First-principles data

At the GGA-PBEsol level, Ag1 Ca2 Li1 P2 [P-6m2] shows an electron band mass of 0.44 m0.
According to GGA-PBEsol, N2 Rb1 V1 [Fd-3m] has an electron band mass of 0.20 m0.
At the DFT-LDA level, SrO2 [I4/mmm] (at 3 GPa) shows an electron band mass of 0.55 m0.
At the r²SCAN level, cadmium hafnate [R-3] (using the ZnHfO3 cell parameters) shows an electron band mass of 0.49 m0.